First-principles data

Within rev-vdW-DF2, AlH(CH3) adsorbed on Al-terminated RuAl(100) precovered with 1.9 chd per nm² (1.61 nm² cell, chd: 1,3-cyclohexadiene) is found to have a shortest bond from adsorbate Al to surface Ru of 2.54 Å, a shortest bond from adsorbate Al to surface Al of 2.57 Å, a shortest bond from adsorbate H to surface Al of 1.78 Å, a Al-C bond length within the adsorbate of 1.98 Å, a C-H bond length within the adsorbate of 1.10 Å and a Al-H bond length within the adsorbate of 1.76 Å.